We ran r2SCAN meta-GGA on layered hexagonal (held flat) Al0.75Sc0.25N with Be on 18.8% of the cation sites and compensating vacancies on 6.25% of the N sites (stress-free, one quasi-random Al27Sc12Be9N45 cell) (remark: not checked against measurements) and found that its energy relative to the wurtzite phase is 87.5 meV per formula unit.